MACE-MPA-0 (machine-learned potential) predicts that PtAl5 intermetallic (space group P-3m1, no. 164) (constrained to the NiAl5 lattice) has an incompressibility of 138 GPa.

EAM (force field) gives Fe3Pt intermetallic (space group Immm, no. 71) an incompressibility of 247 GPa.

DFT (PBEsol) predicts that CaLaPt2Si4 (space group Amm2) (on the lattice of CaLaNi2Si4) has an incompressibility of 182 GPa.

MACE-MPA-0 (machine-learned potential) gives the strontium platinum oxide Sr2PtO4 (space group Cmmm, no. 65) an incompressibility of 83 GPa.

PET-OMat-S (machine-learned potential) predicts that Al3In2N2Sb3 (space group Cm) has an incompressibility of 63 GPa.

DFT (r2SCAN) predicts that ordered ScGa0.5Al1.5 (space group R-3m, no. 166) has an incompressibility of 95 GPa.

CHGNet 0.3.0 (machine-learned potential) predicts that the vanadium titanium oxide V2Ti2O7 (space group Fd-3m, no. 227) has an incompressibility of 193 GPa.

DFT (PBEsol) predicts that Sr6SiGeO2 (space group P4/mmm, no. 123) has an incompressibility of 52 GPa.

DFT (PBEsol) predicts that the tungsten manganese aluminum boride WMn2AlB4 (space group Pmmm, no. 47) (constrained to the CrMn2AlB4 lattice) has an incompressibility of 348 GPa.

MACE-MPA-0 (machine-learned potential) gives CoCu6 intermetallic (space group C2/m, no. 12) an incompressibility of 138 GPa.

DFT (PBEsol) gives Pd4Cd3Al (space group I4/mmm) an incompressibility of 144 GPa.

DFT (r2SCAN) predicts that Zr3TiC2Ga2 (space group P3m1, no. 156) (constrained to the Zr3TiC2Sn2 lattice) has an incompressibility of 100 GPa.

MACE-MPA-0 (machine-learned potential) gives YCuAl4Ge2 (space group R-3m) an incompressibility of 81 GPa.

hybrid DFT (HSE06) gives Au5Pd intermetallic (space group P4/mmm, no. 123) an incompressibility of 150 GPa.

PET-OMat-S (machine-learned potential) gives MgZrCoIn (space group P4222) an incompressibility of 82 GPa.

DFT (r2SCAN) predicts that the manganese selenide Mn3Se4 (space group Fd-3m, no. 227) (remark: not the ground state) has an incompressibility of 67 GPa.